Calculated properties

When Te_O in zinc(II) oxide (ZnO) (charge +1, spin 1/2, about C1 symmetry, nucleus: Zn with 3 O at 1.94 to 1.95 Å and 1 Te at 2.64 Å, 2.64 Å from the atom with the most spin) is calculated with r2SCAN on HSE06 geometries (remark: the isotropic part lacks core polarization), the isotropic hyperfine coupling constant of ⁶⁷Zn is -33.2 MHz and the ⁶⁷Zn dipolar hyperfine coupling T (A∥ = a_iso + 2T) is 6.03 MHz.